Simulation summary

| crystal | symmetry | case | theory | remark | substitution energy [eV] |
|---|---|---|---|---|---|
| ZrGe | Pnma | Ga substituting for Ge, 1 in 16 | HSE06 | doubtful: it includes the strain energy of another functional's geometry | 0.10 |